pristine Ge(100) in the p(2×2) buckled-dimer reconstruction after an uptake of 3.1 HF nm⁻², recoil ejection of H from the surface, kick along the outward normal to the H atom, which has 1 H-Ge bond to the surface and lies 0.12 Å below the highest atom, 1.28 nm² cell at 0 K, one trajectory after a recoil of 3.308 eV / r²SCAN molecular dynamics / kinetic energy of the H along the normal (at 2.27 fs) 2.25 eV / kinetic energy of the H along the normal (at 5.34 fs) 0.96 eV / kinetic energy of the H along the normal (at 9.99 fs) 0.41 eV / kinetic energy of the H along the normal (at 16.6 fs) 0.20 eV